Simulation summary

r²SCAN on r²SCAN+rVV10 geometries predicts that one CO molecule in low-density SiO2 glass (at the bottleneck of one simulation cell, within a ring of 8 Si and 8 O, centered 2.76 Å from the nearest atom of the unperturbed glass, shortest contact C···O 2.85 Å) (remark: not checked against measurements; the glass is a bond-switching model) has a bottleneck energy of the easiest permeation path through the glass, relative to the permeant in vacuum of 0.07 eV and a bottleneck energy of the easiest diffusion path through the glass, relative to the most stable site of 0.19 eV.
HSE06 (partly with r²SCAN force constants) + T-matrix and Boltzmann transport predicts that a H(i) center in cubic AsB (space group F-43m, #216) (1E20 defects/cc, defect charge -1, free-carrier scattering off) (remark: the same calculation in r2SCAN missed its lab check on dopants that give free carriers; from a small supercell, whose images affect the defect strongly) has a phonon thermal conductivity at 300 K with mean free paths limited to 20 nm by boundary scattering of 20.6 W/m-K, a phonon thermal conductivity at 300 K with mean free paths limited to 100 nm by boundary scattering of 59.6 W/m-K and a phonon thermal conductivity at 300 K with mean free paths limited to 1000 nm by boundary scattering of 124 W/m-K.
HSE06 on r²SCAN geometries predicts that an O atom (bonded to 2 Ga and 1 Zn; 2.93 Å from the defect) at an O vacancy (charge +2; the missing O was bonded to 1 In, 1 Ga and 2 Zn; nearest metals Ga at 2.2 Å, In at 2.4 Å, Zn at 2.7 Å, Zn at 2.9 Å and Ga at 3.3 Å) in InGaZnO4 (amorphous, quench rate = 270 K/ps) (remark: such values missed their lab check; a learned potential made the glass) has an electric quadrupole coupling constant C_Q of the O-17 nucleus of 5.65 MHz.
r²SCAN+rVV10 predicts that the Mo/o-Hf0.5Zr0.5O2/Mo stack in short circuit ((001)-oriented Pca2_1 film, (110)-oriented metal) (8 cation layers thick, ordered alloy, bcc Mo strained to match the film, abrupt interfaces, single domain, polarization relative to cubic fluorite, 1/2 extra N per outermost cation at the top interface, P pointing away from that interface) (remark: the same calculation in HSE06 missed its lab check) has an electron injection barrier at the electrode from which the polarization points away of 1.51 eV, an electron barrier height for polarization directed toward the interface of 1.51 eV, a hole Schottky barrier height with polarization pointing away from the interface of 3.11 eV and a Schottky barrier for holes Φ_Bp (P toward the contact) of 3.10 eV.